Calculated properties

a-SiO2 (4.1 OH/nm²), hydridodimethylaluminium adsorbed, 1.45 nm² cell, gas at 10 Pa by transition-state theory on r2SCAN+rVV10 (remark: not checked against measurements; one patch of a glass that a learned potential made; the slab has a lower form) → log10 of the equilibrium fractional coverage by the intact molecule at 250 °C, ignoring reactions -1.3
amorphous Al2O3 with 7.2 OH/nm² after Ru(chd)(CO)3 → Ru(chd)(CO)2* + CO, H2 adsorbed, 1.11 nm² cell, gas at 10 Pa by transition-state theory on optB88-vdW//r2SCAN+rVV10 (remark: not checked against measurements; one patch of a glass that a learned potential made; the slab has a lower form) → log10 of the equilibrium fractional coverage by the intact molecule at 250 °C, ignoring reactions -7.7
bare Cu(111), bis(ethylcyclopentadienyl)ruthenium adsorbed on a full inhibitor layer of 1,2,4-triazole (bound by triazole → C2H2N3* + ½ H2; 5.4 per nm²), 1.48 nm² cell, gas at 10 Pa by transition-state theory on r2SCAN+rVV10 (remark: not checked against measurements; with estimated vibrations) → log10 of the equilibrium fractional coverage by the intact molecule at 250 °C, ignoring reactions -7.9
bare TiN(100) surface, Mo(CO)6 adsorbed on a full inhibitor layer of (dimethylamino)dimethyl(octyl)silane (bound by SiMe2(nOct)(NMe2) → SiC12H28N* + ½ H2; 1.1 per nm²), less one molecule per cell,, 1.78 nm² cell, gas at 10 Pa by transition-state theory on r2SCAN+rVV10 (remark: not checked against measurements; its electronic state is in doubt; with estimated vibrations) → log10 of the equilibrium fractional coverage by the intact molecule at 250 °C, ignoring reactions 0.0